Calculated properties

Li₅S₂Cl [R3m, no. 160] by r²SCAN → formation enthalpy -1.6 eV per atom
YScCo₄Si₂B₂ [P4/mmm, no. 123] by r²SCAN → formation enthalpy -0.6 eV per atom
Ta₄Ni₃CuSi₄ [Pm, no. 6] by r²SCAN → formation enthalpy -0.6 eV per atom
RbAuH2 [R-3m] by r²SCAN → formation enthalpy -0.3 eV per atom
GaSi₃P₄ [P4₃32, no. 212] by r2SCAN+rVV10 → formation enthalpy -0.2 eV per atom
ZrSnO₄ [Pnc2, no. 30] by r²SCAN → formation enthalpy -2.8 eV per atom
LuI2Br [P-1] by r2SCAN+rVV10 → formation enthalpy -1.7 eV per atom
TeO₂ (tellurium dioxide) [P2₁/c, no. 14] by HSE → formation enthalpy -0.9 eV per atom; vs lab value: TeO2 (P41212): formation enthalpy -77.58 kcal/mol (291 K)
rutile vanadium dioxide by r²SCAN → formation enthalpy -2.6 eV per atom; vs lab value: formation enthalpy -713 kJ/mol, or -2.46 eV/atom (tetragonal)
In₂NbMoS₄ [Pmm2, no. 25] by rev-vdW-DF2 → formation enthalpy -0.9 eV per atom
β-zirconium monosilicide by r2SCAN+rVV10 → formation enthalpy -1.0 eV per atom; vs lab value: ZrSi (FeB type, Pnma): formation enthalpy -37 kcal/mol, or -0.802 eV/atom (298 K)
KLi₃Se₂ [P3̄m1, no. 164] by r2SCAN+rVV10 → formation enthalpy -1.4 eV per atom
CdSb₂O₆ [P3̄1m, no. 162] by HSE → formation enthalpy -1.4 eV per atom
BaSmMn2O6 [P4/mmm] by r²SCAN → formation enthalpy -2.8 eV per atom
MgZr₂Te [Fm3̄m, no. 225] by r2SCAN+rVV10 → formation enthalpy -0.1 eV per atom
TiP-type ZrAs [P63/mmc] by r²SCAN → formation enthalpy -1.3 eV per atom
Nb₂Pd₃Se₈ [Pbam, no. 55] by HSE → formation enthalpy -0.8 eV per atom
Y5Pt3 [P63/mcm] by r²SCAN → formation enthalpy -1.0 eV per atom
MgZr₃Fe₈ [P4̄m2, no. 115] by r²SCAN → formation enthalpy -0.1 eV per atom
AcTc4Ge2 [Cmmm] by r²SCAN → formation enthalpy -0.4 eV per atom
CaZnF₄ [C2/c, no. 15] by r2SCAN+rVV10 → formation enthalpy -3.4 eV per atom
Ga₂ICl₇ [C2, no. 5] by r2SCAN+D4 → formation enthalpy -1.1 eV per atom
CaNiGaGe [Cmcm] by r²SCAN → formation enthalpy -0.6 eV per atom
Mg2VN3 [Cc] by r²SCAN → formation enthalpy -1.2 eV per atom